Rh7B3 in P63mc / r²SCAN / bulk elastic modulus: 258 GPa
Sc2SeS2 in Fddd / r²SCAN / bulk elastic modulus: 59 GPa
Pt31HfS32 in Imm2 / r²SCAN / bulk elastic modulus: 134 GPa
NaNbS2 in P6_3/mmc / r²SCAN / bulk elastic modulus: 83 GPa